| crystal | space group | system | theory | remark | result |
|---|---|---|---|---|---|
| Ni3Sn4 | C2/m | r2SCAN structure, axes b < c < a | r2SCAN with spin–orbit coupling + Boltzmann transport with a constant relaxation time | the same calculation in r2SCAN missed its lab check on Hall coefficients for a constant mean free path; so anisotropic that a polycrystal's value can lie far from the mean | ordinary weak-field Hall coefficient at 295 K (negative if electron-like) (averaged over directions) 3.06 ×10⁻¹⁰ m³/C |
| a-HfO2 with Pt(111) top and bottom electrodes | - | model's only Hf atom bonded to four O and two Pt in the amorphous HfO2 in a stack | PBEsol on r2SCAN geometries | atoms' shifts narrowly missed their lab check; one small model of the interface; the stack has a lower, rebuilt form; the shift's zero is unsure by a few tenths of an eV; the frozen core made Hf's shifts 21% too large in test molecules | initial-state Hf 4f binding-energy shift (relative to the mean line 3 to 5.5 Å from the metal in the amorphous HfO2) -0.06 eV |
| SiF4* → SiF3* + F* on Mo(321) precovered with 16.2 Si/nm² | - | 1.11 nm² cell | harmonic transition-state theory on optB88-vdW//rev-vdW-DF2 | the same calculation in rev-vdW-DF2 missed its lab check on clean surfaces' barriers; the surface itself rearranges | log10 of the backward rate constant in s⁻¹ (300 °C, per site at unit coverages) -0.5 |
| Si–N bond cleavage by H3PO4 together with H3O⁺ in the silicon nitride cluster model Si(NH2)3-NH2 in aqueous solution | - | 3 further explicit waters, etchant at 1 mol/L, its parts already together, associative path | ωB97M-V/C-PCM//B3LYP-D4 | this method missed its lab check; the change with temperature is unreliable; probably overstates the barrier, as another protonated group would leave first; ωB97M-V's Si-N barriers are far below those from measured etch rates | log10 of the Eyring rate per bond in s⁻¹ (80 °C, 1 mol/L of preassociated etchant) -0.4; log10 of the Eyring rate per bond in s⁻¹ (160 °C, 1 mol/L of preassociated etchant) 1.9 |
| bare Cu(111) | - | RuO4 adsorbed on a full inhibitor layer of pyrrole (bound by pyrrole → C4H4N* + ½ H2; 4.0 per nm²), less one molecule per cell,, 1.48 nm² cell | optB88-vdW//r2SCAN+rVV10 | not checked against measurements | molecular adsorption energy (negative if bound) -2.76 eV |
| an isolated pair of neutral Rb and Zr atoms | - | lowest electronic state found, classical scattering by the repulsive part of the potential, by centre-of-mass energy | scalar-relativistic PBE0 | not checked against measurements | momentum-transfer cross section (at 100 eV) 5.09 Å²; momentum-transfer cross section (at 300 eV) 3.10 Å²; momentum-transfer cross section (at 1000 eV) 1.61 Å²; momentum-transfer cross section (at 3000 eV) 0.838 Å² |
| hydroxylated m-ZrO2(-111) with 4.5 bridging OH/nm² | - | reaction BuSH → SBu* + H* (by S-H scission; BuSH = butanethiol), 1.33 nm² cell, gas at 10 Pa | transition-state theory on optB88-vdW//r2SCAN+rVV10 | r2SCAN+rVV10 missed its lab check on sticking probabilities; includes a rearrangement of the surface | log10 of the rate constant of the reaction from the adsorbed state in s⁻¹ (250 °C) 11.3 |
| Rh(CH3C(O)CHC(CH2)O)(C2H4)2 adsorbed on Rh(111) precovered with 15.9 Si per nm² | - | 1.57 nm² cell | RPBE//rev-vdW-DF2 | the same calculation in rev-vdW-DF2 missed its lab check on clean surfaces | formation energy (against Rh(s), CH4(g), H2O(g) and H2(g)) 12.04 eV |
| A-lanthanum oxide | - | fluorine on the oxygen site neighboring a vacant lanthanum site, charge -2, on the O site with 4 La at 2.37 to 2.45 Å, atom: F with 3 La at 2.47 to 2.50 Å and 3 O at 2.81 to 3.07 Å, part of the defect | HSE06 ΔSCF on r2SCAN geometries | such values missed their lab check, which had only other elements | core-level F 1s binding-energy shift (relative to F on O's site at charge +1) -0.85 eV |
| a-WO3 surface (4.1 OH nm⁻²) representing the native oxide of tungsten | - | inhibitor layer of pyridine (bound by pyridine + H* → C5H6N*), 1.46 nm² cell | rev-vdW-DF2//r2SCAN+rVV10 | r2SCAN+rVV10 missed its lab check on layers' densities and losses; one more molecule would fit; one patch of a glass that a learned potential made; this layer may not form | reaction energy per added molecule (from 0.7 to 1.4 per nm²) -1.01 eV; reaction energy per added molecule (from 1.4 to 2 per nm²) -0.67 eV |
| reaction Ir(acac)(CO)2(g) → Ir(s) + CH3C(O)CHCCH2(g) + 1/2 CO2(g) + 3/2 CO(g) + 1/2 H2O(g) | - | acac: acetylacetonate | r2SCAN+rVV10//rev-vdW-DF2 | this method missed its lab check, putting depositions too far uphill | electronic reaction energy 2.88 eV; reaction free energy with each gas at 1 bar (200 °C) 0.77 eV; reaction free energy with each gas at 1 bar (300 °C) 0.37 eV; reaction free energy with each gas at 1 bar (400 °C) -0.02 eV |
| Σ5 (210)[001] symmetric tilt grain boundary in CsCl-type NiAl | - | - | RPBE | not checked against measurements | grain boundary energy 0.974 J/m² |